Calculated properties

extra H atom at an interstitial site near the amorphous HfO2/amorphous Al2O3 interface (0.8 Å into the amorphous Al2O3 from interface 2, bonded to 1 O at charge +1, bonded to 2 Hf at charge -1) was studied in HSE06 (remark: one site in one model; the H stays a proton, with its electrons on the stack's own atoms; not converged with the cell's size; a charge may be bound only by the small cell; its depth differs with its charge; this method missed its lab check), where its spacing of the (q/q−1) and (q+1/q) charge transition levels, U_eff = ε(q/q−1) − ε(q+1/q), at q = 0 equals -3.17 eV.